Ir(111)-(2×2)-O (θ = 1/4, fcc sites), surface O atom (bonded to 3 Ir, and to Si of the adsorbate; 0.3 Å above the adsorbate-free surface's top heavy atom) beside intact adsorbed SiBr4, at a coverage of 0.98/nm² by r2SCAN+rVV10 (remark: at best metastable, as a reacted form is lower) → d$_{min}$(O–Ir) 2.24 angstrom, distance from O to its farthest bonded Ir neighbor 2.26 angstrom, distance from surface O to the bonded Si atom of the adsorbate 1.71 angstrom